reduced-density amorphous InGaZnO<sub>4</sub> (ρ = 5.53 g cm⁻³), O atom (of a hydroxyl; neighbours Zn at 2.09 Å (which has 4 O), In at 2.11 Å (5 O), In at 2.27 Å (5 O); H at 0.970 Å; 0.97 Å from the defect) at an O vacancy holding two H (charge +2; as one H on metal and a hydroxyl; the missing O was bonded to 1 In, 1 Ga and 1 Zn; nearest metals Zn at 1.9 Å, In at 2.1 Å, Ga at 2.7 Å, Zn at 3.4 Å and Zn at 3.4 Å) | LAK ΔSCF on r2SCAN geometries (remark: a learned potential made the glass; without the cell's charged background, about 0.2 eV higher per unit of positive charge) | core-level O 1s binding-energy shift (relative to its element's mean in the defect-free film): 2.08 eV